DFT results

| crystal | space group | case | theory | remark | result |
|---|---|---|---|---|---|
| Cs3KAu2AsP | Pm | +2% biaxial strain in the (001) plane, other dimensions held | DD-r2SCANH | - | calculated minimum direct energy gap 1.877 eV |
| ordered Mg0.5Zn0.5Te | No. 26 | +1.2% biaxial strain in the (100) plane | PBEsol | - | lowest optical phonon frequency at Γ (imaginary shown as negative) 36.96 cm-1; direction-averaged optical dielectric constant 7.060; long-wavelength refractive index n∞ averaged over polarisation directions 2.657 |
| NbPt2 | No. 71 | +1% uniaxial strain along [010] | HSE06 | - | average DOS within approximately ±0.2 eV of the Fermi level 0.412 states/eV per atom; average Fermi velocity 8.002 10⁵ m/s; elastic strain energy 0.911 meV atom⁻¹; uniaxial stress σ (positive in tension) 2.095 GPa |
| Sn3As4 | No. 215 | - | PBEsol | - | calculated energy gap 0.48 eV |
| Ti2NbRh3 | No. 123 | - | PBEsol | - | lowest optical phonon frequency at Γ (imaginary shown as negative) 84.12 cm-1 |
| SrMgSi3 | No. 119 | - | HSE06 | doubtful: it includes the strain energy of another functional's geometry | E_form -0.10 eV atom⁻¹ |
| Sn3Zn3Te5Se | No. 8 | - | PET-OMAD-S (machine-learned potential) | doubtful: it includes the strain energy of another functional's geometry | E_form -0.24 eV atom⁻¹ |
| W2Ni6Mg3Zn | No. 107 | - | MACE-MPA-0 (machine-learned potential) | - | modulus of rigidity (Hill average) 56.90 GPa; E_Hill 146.9 GPa; highest Γ-point phonon frequency of the simulation cell 332.6 cm-1; WNi3Zn2–WNi3Mg2 mixing energy (P4/mmm endmembers as reference) -4.175 meV atom⁻¹; Voigt-Reuss-Hill Poisson ratio ν_VRH 0.291; speed of sound (longitudinal, polycrystalline) 4.682 km/s |